Within transition-state theory on HSE06-D3(BJ)//r2SCAN+rVV10, the reaction O-H* + Hf(NMe2)4 → O-Hf(NMe2)3* + HNMe2 (Hf(NMe2)4 = tetrakis(dimethylamido)hafnium) at a full inhibitor layer of butyltrihydroxysilane (bound by Si(nBu)(OH)3 + OH* → SiC4H11O3* + H2O; 4.2 per nm²) on a-HfO₂ with an OH site density of 6.7 sites/nm² (at a gas pressure of 10 Pa, in a 1.19 nm² simulation cell) (remark: not checked against measurements; from a constrained structure, not a true saddle; one patch of a glass that a learned potential made; other bonds change too; the reference layer relaxed to a lower form; with estimated vibrations) is found to have a log10 of the rate constant of the reaction from the adsorbed state in s⁻¹ (250 °C) of -46.0.
H2 adsorbed on Si(100)-(2×1), with one H on each dimer atom, carrying the product of MoOCl4 → MoOCl3* + Cl* (opening one of the surface's Si-Si bonds) (1.18 nm² cell, gas at 10 Pa) was studied in transition-state theory on rev-vdW-DF2//r2SCAN+rVV10 (remark: not checked against measurements; the precursor's own reaction is doubtful), where its log10 of the equilibrium fractional coverage by the intact molecule, ignoring reactions (250 °C) equals -7.8.
Within r2SCAN+rVV10, bis(ethylcyclopentadienyl)ruthenium adsorbed on a full inhibitor layer of (dimethylamino)trimethylsilane (bound by SiMe3(NMe2) → SiC5H14N* + ½ H2; 2.0 per nm²) on clean (100) facet of Cu (A = 1.01 nm² per cell) (remark: crowded by its periodic images) is found to have a shortest distance from the molecule's H to an inhibitor's H of 2.28 Å, a height of the precursor's Ru above the undisturbed layer's top heavy atom of 1.8 Å and a net Bader charge of the adsorbed molecule of 0.00 e.
Within r2SCAN+rVV10, MoCl5 adsorbed on amorphous Al₂O₃ with 7.2 × 10¹⁴ F atoms/cm² (A = 1.11 nm² per cell) (remark: not checked against measurements; includes a rearrangement of the surface; one patch of a glass that a learned potential made; the adsorbed molecule has a nearly broken bond; the slab has a lower form) is found to have a molecular adsorption energy (negative if bound) of -1.61 eV.
Within r2SCAN+rVV10, the reaction Co(C5H5)* + H2 → CoH(C5H5)* + H* (with that H on an atom that held the fragment) on Cu2O(100) with 5.6 bridging OH per nm² (a model of copper's native oxide), carrying the product of O-H* + CoCp2 → O-Co(C5H5)* + CpH (A = 1.43 nm² per cell) (remark: not checked against measurements; a spin crossing wasn't calculated; the precursor's own reaction is doubtful) is found to have a transition-state energy (relative to the separated reactants) of 0.75 eV.
Within r2SCAN+rVV10, the reaction MoCp2H2 → MoH(C5H5)2* + H* (MoCp2H2 = bis(cyclopentadienyl)dihydridomolybdenum) at a full inhibitor layer of aniline (bound by aniline → C6H6N* + ½ H2; 2.7 per nm²), less one molecule per cell, on clean (110) facet of W (A = 1.48 nm² per cell) (remark: not checked against measurements; from a constrained structure, not a true saddle) is found to have a transition-state energy (relative to the separated reactants) of -1.64 eV, an activation barrier (from the adsorbed state) of 0.12 eV and a shift of the transition-state energy by the inhibitor (inhibited less uninhibited surface, each at its best site) of 3.42 eV.
H2 adsorbed on hydroxylated monoclinic ZrO2(-111), with 4.5 bridging OH per nm², carrying the product of Mo(PhEt)2 → Mo(PhEt)* + PhEt (A = 1.33 nm² per cell) was studied in transition-state theory on HSE06-D3(BJ)//r2SCAN+rVV10 (remark: not checked against measurements; the precursor's own reaction is doubtful), where its Arrhenius activation energy of molecular desorption (250 °C) equals 0.12 eV, its log10 of the rate constant of molecular desorption in s⁻¹ (150 °C) equals 12.4, its log10 of the rate constant of molecular desorption in s⁻¹ (250 °C) equals 12.7, its log10 of the rate constant of molecular desorption in s⁻¹ (350 °C) equals 12.9 and its log10 of the rate constant of molecular desorption in s⁻¹ (450 °C) equals 13.0.
The reaction RuO4 → RuO3* + O* at a full inhibitor layer of 1-octanethiol (bound by OctSH → C8H17S* + ½ H2; 5.7 per nm²) on clean (0001) facet of Ru (A = 1.57 nm² per cell) was studied in rev-vdW-DF2//r2SCAN+rVV10 (remark: not checked against measurements; other bonds change too; the inhibitors move aside, over an unknown barrier), where its reaction energy (from the separated reactants to the adsorbed products) equals -2.71 eV.